{"formula": "Al2 Sb6 Sr5", "sg": "Pbam", "xc": "r2SCAN+rVV10", "incompressibility [GPa]": 40, "lab value": "Al2 Sb6 Sr5 (Pnma): bulk modulus 37.2 GPa (speed of sound)"}
{"formula": "Ba3MoN3", "sg": "P63/m", "xc": "DFT-r2SCAN", "incompressibility [GPa]": 39}
{"formula": "BiSn4PTe4", "sg": "Pnma", "xc": "DFT-r2SCAN", "incompressibility [GPa]": 21}
{"formula": "In2 Mg1 P4 Si1", "sg": "I-4", "xc": "r2SCAN+rVV10", "incompressibility [GPa]": 75}
{"formula": "Ag1 N1 Sc3", "sg": "Pm-3m", "xc": "DFT-r2SCAN", "incompressibility [GPa]": 114}
{"formula": "B1 C3 Sc2 Zr1", "sg": "P4/mmm", "xc": "DFT-PBEsol", "incompressibility [GPa]": 177}
{"formula": "S6 Tb3 Zr1", "sg": "Pnnm", "xc": "DFT-r2SCAN", "incompressibility [GPa]": 89}
{"formula": "O2 Sn1 Zn1", "sg": "Pca21", "xc": "r2SCAN+rVV10", "incompressibility [GPa]": 38}